Simulation summary

Si(100)-(2×1), with one H on each dimer atom, one impact of a neutral 25 eV Kr atom, incident along the normal, on a line that passes 1.92 Å from Si 1.2 Å below the top and 0.14 Å from Si 2.5 Å below the top, slab at 0 K, depths below the host's highest atom, negative above it by r2SCAN molecular dynamics (remark: one trajectory, not a mean) -> slab kinetic energy at 56.2 fs 4.27 eV, slab kinetic energy at 58.4 fs 5.39 eV, slab kinetic energy at 137.7 fs 4.54 eV, slab kinetic energy at 256.5 fs 5.15 eV, slab kinetic energy at 412.7 fs 4.59 eV, slab kinetic energy at 538.1 fs 3.43 eV
reorganized amorphous Si3N4 network with fluorine and NH present, one impact of a neutral 50 eV Ar atom, incident at 75° from the normal, on a line that passes 0.80 Å from H 0.7 Å above the top and 1.53 Å from N at the top, slab at 0 K, depths below the host's highest atom, negative above it by r2SCAN molecular dynamics (remark: one trajectory, not a mean; a learned potential made the glass) -> slab kinetic energy at 118.4 fs 11.26 eV, slab kinetic energy at 279.3 fs 6.81 eV